1. Ba₂AgAu intermetallic (Pmc2₁): r2SCAN principal component of the electric field gradient at the gold site 13.5 ×10²¹ V/m², asymmetry parameter η of the Au EFG tensor 0.60, magnitude of the Au quadrupole coupling constant 179 MHz, highest nuclear quadrupole resonance frequency of gold 94.9 MHz
2. R3̄ Ba₂BiSbO₆(101̄4)/F4̄3m HfPdSn(110) heterointerface: r2SCAN+rVV10 with HSE06 band edges (remark: this method missed its lab check) barrier height for electrons going from HfPdSn to Ba₂BiSbO₆ -0.05 eV
3. 2H-YCuO₂ (P6₃/mmc), hole carriers: HSE06 with spin–orbit coupling (PF/τ)_max (300 K) 30 ×10¹⁰ W/(m K² s), (PF/τ)_max (600 K) 57 ×10¹⁰ W/(m K² s), (PF/τ)_max (900 K) 72 ×10¹⁰ W/(m K² s)
4. silver nickel gold oxide AgNi₂AuO₄ (P6̄m2), Au-197 Moessbauer spectrometry: r2SCAN quadrupole splitting ΔEQ of Au -2.73 mm/s, principal component of the electric field gradient at the gold site -25.8 ×10²¹ V/m², asymmetry parameter η of the Au EFG tensor 0.00
5. rhombohedral LaAlO3 (R-3c), Mg on Al's site next to interstitial H: HSE06 (remark: a level of Mg_Al–H_i may be missing) association energy for EF at the VBM (positive means attraction) 0.05 eV, association energy for EF at midgap (positive means attraction) 0.40 eV, association energy for EF at the CBM (positive means attraction) 0.09 eV
6. Ti₂Co₃Ga₂ intermetallic (R3̄m): r2SCAN with spin–orbit coupling magneto-crystalline anisotropy energy density K_MCA 0.026 MJ/m³, magnetic anisotropy ΔE 0.015 meV per magnetic atom
7. chalcopyrite CuAlS2 (I-42d), on the r2SCAN structure: G0W0@r2SCAN theoretical energy band gap 3.3 eV; vs measured: band gap = 3.4 eV
8. lithium iodide LiI (Fm3̄m): vdW-DF3-opt2 ωTO(Γ) 151 cm⁻¹; vs measured: zone-centre TO phonon = 144 cm⁻¹ (NaCl structure)
9. lanthanum indium nitride La₆In₂N (Fm3̄m): r2SCAN net magnetic moment μ 0.0 μB per atom
10. K₆OBr₃ (R3̄c): HSE06 theoretical Eg (direct) 1.00 eV
11. CuCr2WO8 (Cmmm): r2SCAN spin-wave stiffness constant D 594 meV Å², exchange stiffness constant Aex 5.8 pJ/m
12. Sm5Ir3 (P4/ncc): r2SCAN convex hull distance ΔE_hull 0.0 meV/atom, formation energy E_f calculated with spin–orbit coupling (SOC) -0.779 eV per atom